Simulation summary

formula  case  method  remark  principal ⁶⁹Ga hyperfine value (smallest in size) [MHz]  principal ⁶⁹Ga hyperfine value (middle in size) [MHz]  principal ⁶⁹Ga hyperfine value (largest in size) [MHz]
GaN (gallium nitride)  Cd–Zn defect pair (Cd_Ga–Zn_Ga), charge -1, spin 1/2, about C1 symmetry, nucleus: Ga with 4 N at 1.91 to 1.95 Å, 1.91 Å from the atom with the most spin  HSE06 hybrid DFT  the isotropic part lacks core polarization  -85.7  -87.1  -90.6